cesium auride (CsAu) (P-43n, no. 218) (shells: Au 6s) was studied in PBEsol-1/2 on Au 6s, where its excess of the least direct gap over the band gap in PBEsol-1/2 on Au 6s equals 0.07 eV.